Computed values

| Crystal | Space group | Case | Method | Remark | Result |
|---|---|---|---|---|---|
| Ba₂LaRuO₆ | P-1 | V_Ba⁰, periodic cell with 30 atoms | HSE06 | not the ground state | calculated E_gap (HOMO-LUMO) 0.000 eV; net μ_spin per cell 7 μB; highest spin magnetic moment among all atomic sites 1.882 μB |
| Ge₁₃Si | R3 | V_Ge⁰ (site 5 of 5), periodic cell with 42 atoms | GFN1-xTB (tight binding) | - | calculated E_gap (HOMO-LUMO) 0.000 eV |
| juangodoyite Na₂CuC₂O₆ | - | Ag_Na, on 1 of 8 sublattice sites | HSE06 | - | calculated E_gap (HOMO-LUMO) 3.489 eV; net μ_spin per cell 4 μB; highest spin magnetic moment among all atomic sites 0.719 μB |
| Ta₃Al₂C | P4₁32 | N_C, on 1 of 4 sublattice sites | LDA | - | calculated E_gap (HOMO-LUMO) 0.000 eV |
| LiBi₄Nb₃O₁₄ | C2/c | V_O⁰ (site 3 of 7), periodic cell with 44 atoms | GW (G0W0 from r2SCAN) | - | calculated E_gap (HOMO-LUMO) 2.194 eV |
| CsCl-type ScCo | - | Ir_Co, on 1 of 16 sublattice sites | PBEsol | - | calculated E_gap (HOMO-LUMO) 0.000 eV |
| BaCoO2 | P3121 | neutral Co vacancy, 36-atom cell | vdW-DF2 | - | calculated E_gap (HOMO-LUMO) 0.000 eV |
| Sr2GeO4 | P21/c | Pd substituting for Ge, 1 in 4 | MN12-SX | - | calculated E_gap (HOMO-LUMO) 2.201 eV |
| AgInSe2 | R-3m | C substituting for Se, 12.5% C | optPBE-vdW | - | calculated E_gap (HOMO-LUMO) 0.000 eV |
| Fr₂TlTaO₄ | Imm2 | V_Tl⁰, periodic cell with 32 atoms | r2SCAN0 | - | calculated E_gap (HOMO-LUMO) 2.544 eV; net μ_spin per cell 1 μB; highest spin magnetic moment among all atomic sites 0.345 μB |
| VN | I41md | Ni substituting for V, 1 in 18 | r2SCAN+rVV10 | - | calculated E_gap (HOMO-LUMO) 0.000 eV |
| BaV2O6 | C222 | Ge substituting for V (site 1 of 2), 1 in 6 | DD-r2SCANH | - | calculated E_gap (HOMO-LUMO) 3.322 eV; net μ_spin per cell 1 μB; highest spin magnetic moment among all atomic sites 0.474 μB |